DFT results

Li2Mg30Zn8O39 in Pmm2 | r2SCAN | cell volume per atom: 9.5 Å³ per atom